At the B3LYP-D4/C-PCM with no outer waters level, [Au(SO4)2]³⁻(aq) (linear, singlet, ligand bound by 2 sulfuryl O; ligand, in any protonation state: sulfate) shows a highest harmonic wavenumber of 1117 cm-1.
At the rev-vdW-DF2//r2SCAN+rVV10 level, the removal of one surface atom as NbF(g) on initially bare NbN(100), after replacing 2.6 N per nm² by 3 F each (0.78 nm² cell) (remark: not checked against measurements; an upper bound) shows a removal energy (at the easiest site found, with any ligands taken from the surface) of 7.88 eV.
According to rev-vdW-DF2, the conversion of adsorbed TiF4 and adsorbed SiI3 into adsorbed TiF3 and adsorbed SiFI3 on Si/Ti-terminated Ti5Si3(0001) (remark: this method puts whole depositions too far uphill; the program warned about an electronic state) has a reaction energy (each species adsorbed separately) of 1.78 eV.
At the hybrid DFT (HSE06) level, a pair made of Al at the Zr position and a H interstitial in monoclinic ZrO2 (space group P21/c) (charge +1, spin 1/2, about C1 symmetry, nucleus: Zr with 7 O at 2.02 to 2.33 Å, 2.14 Å from the atom with the most spin) (remark: a lower, rearranged state exists) shows a quadrupole coupling eQVzz/h of ⁹¹Zr of -27.5 MHz, a field-gradient asymmetry η of 0.16, a net spin on the atom (in its Voronoi cell) of -0.016 electrons, a net s spin on the atom (in its PAW sphere) of -0.003 electrons, a net p spin on the atom (in its PAW sphere) of -0.001 electrons and a net d spin on the atom (in its PAW sphere) of -0.012 electrons.